## AcCuTeO6 in P312, shear strain of +3.6% between the [11-20] and [0001] directions
AM05 results
maximum atom-resolved spin moment: 0.871 Bohr magnetons
strain energy E<sub>s</sub>: 3.252 meV per atom
shear stress: 2.112 GPa

## RhAsSe in Pca21
PBEsol results
remark: doubtful
m<sub>h</sub>* (harmonic average over directions): 0.377 mₑ

## SSc in P6<sub>3</sub>/mmc, no. 194
PBEsol results
softest optical mode frequency at q = 0 (negative if unstable): 211.3 1/cm

## Ag<sub>2</sub>GeMgTe<sub>4</sub> in I-42m, no. 121
LDA results
remark: without LO-TO splitting
highest-frequency Γ mode without LO–TO splitting: 253 1/cm

## Be<sub>2</sub>N<sub>3</sub>P in Cmc2<sub>1</sub>, no. 36, at 5 GPa
M11-L results
calculated E<sub>g</sub> (direct): 5.677 eV

## AsI<sub>2</sub>SbTe<sub>2</sub> in Pm, no. 6
AFQMC results
cohesive energy: 2.396 eV/atom

## ordered GaP<sub>0.5</sub>As<sub>0.5</sub> in P3m1, no. 156, -0.5% biaxial strain in the (0001) plane
r²SCAN results
average volume per atom: 21 A^3/atom

## InPSr in P3m1, no. 156
PBEsol+D3(BJ) results
calculated E<sub>g</sub> (direct): 0.634 eV

## Nb<sub>2</sub>Si<sub>2</sub>Zr in P4/mbm, no. 127
PET-OMAD-S (machine-learned potential) results
softest optical mode frequency at q = 0 (negative if unstable): 117.7 1/cm

## Ir2ZnGe in Fm-3m
SOGGA results
C<sub>44</sub>: 81.25 GPa
isotropically averaged Drude plasma energy: 4.852 eV
direction-averaged ρλ: 16.14 10⁻¹⁶ Ω m²
Poisson's ratio (Voigt–Reuss–Hill average): 0.402
polycrystalline P-wave velocity: 4.529 km/s
polycrystalline shear wave velocity: 1.835 km/s

## ordered Mg<sub>0.75</sub>Hg<sub>0.25</sub>S<sub>0.5</sub>Se<sub>0.25</sub>Te<sub>0.25</sub> in Cm, no. 8
MACE-MPA-0 (machine-learned potential) results
bulk modulus: 43 GPa

## B<sub>4</sub>HfTa in Pmmm, no. 47
optB88-vdW results
remark: doubtful: it includes the strain energy of another functional's geometry
formation enthalpy: -0.8 eV/atom

## Ag<sub>2</sub>AlCu in P4mm, no. 99
HSE06 results
average volume per atom: 15 A^3/atom

## ordered Mg<sub>0.5</sub>Cd<sub>0.25</sub>Hg<sub>0.25</sub>Te in P3m1, no. 156, +2% biaxial strain in the (0001) plane, other dimensions held
DD-r2SCANH results
calculated bandgap energy: 1.2 eV

## In<sub>2</sub>SY<sub>2</sub> in R-3m, no. 166, -1% biaxial strain in the (0001) plane
PBEsol results
average volume per atom: 25 A^3/atom

## Sn2NbS3Se3 in P3m1, at 2 GPa
r2SCAN+D3(BJ) results
DOS within ~0.2 eV of E<sub>F</sub>: 0.269 states/eV per atom

## Sr2HgGe in Fm-3m
PBEsol results
polycrystalline P-wave velocity: 3.322 km/s
polycrystalline shear wave velocity: 1.977 km/s
Debye temperature Θ<sub>D</sub> from the average sound velocity: 213.2 K

## Al<sub>3</sub>P<sub>4</sub>Tl in P3m1, no. 156
LDA results
remark: without LO-TO splitting
highest-frequency Γ mode without LO–TO splitting: 455 1/cm

## TaTi<sub>3</sub> in I4/mmm, no. 139, on the lattice of TaAl3
r²SCAN results
mean distance to the closest neighbouring atom: 2.712 Å
average distance from the Ti site to its 12 nearest neighbors: 2.813 Å

## Ag3TaSSe3 in R3m
PET-OMat-S (machine-learned potential) results
C<sub>44</sub>: 13.76 GPa
Poisson's ratio (Voigt–Reuss–Hill average): 0.293
polycrystalline P-wave velocity: 2.567 km/s
polycrystalline shear wave velocity: 1.389 km/s
Debye temperature Θ<sub>D</sub> from the average sound velocity: 148.2 K

## Fe<sub>2</sub>YZn in R3m, no. 160
PBEsol+DMFT results
calculated bandgap energy: 0.0 eV

## Sc2SiGeSe6 in R3
rVV10 results
shear modulus (VRH average): 18.55 GPa
Hill Young's modulus E<sub>H</sub>: 46.82 GPa
frequency of the highest optical mode at Γ in the computed cell: 427.8 1/cm
formation energy referenced to the R-3 phases of ScSiSe<sub>3</sub> and ScGeSe<sub>3</sub>: 1.072 meV per atom
Poisson's ratio (Voigt–Reuss–Hill average): 0.262

## As<sub>2</sub>Ba<sub>3</sub>Cd<sub>3</sub>H<sub>3</sub>Sb in R3, no. 146
WC results
average volume per atom: 23 A^3/atom

## Mo<sub>3</sub>TaTi<sub>2</sub> in Cmm2, no. 35
PBEsol results
formation enthalpy: -0.1 eV/atom